First-principles data

Task: estimate the r²SCAN+rVV10 result for the reaction Ta-O-H* + SiCl4 → Ta-O-SiCl3* + HCl (next cycle's ligand exchange; following O-H* + TaCl5 → O-TaCl4* + HCl and then O-TaCl4* + H2O → O-TaCl3(OH)* + HCl and then O-TaCl3(OH)* + H2O → O-TaCl2(OH)2* + HCl and then O-TaCl2(OH)2* + H2O → O-TaCl(OH)3* + HCl and then O-TaCl(OH)3* + H2O → O-Ta(OH)4* + HCl; the grafted Ta is bonded to one O and one OH of the surface) on hydroxylated α-cristobalite SiO2(101) (single silanols, 4.9 OH/nm²) (in-plane supercell area of 1.63 nm²) (remark: this method missed its lab check on barriers).
Answer: E(TS) − E(adsorbed reactants) 0.58 eV, energy of the activated complex with the isolated reactants taken as zero -0.03 eV, reverse barrier, transition-state energy minus that of an intermediate 1.31 eV and maximum rise in energy from any state to a later one on the full reaction and desorption profile 0.89 eV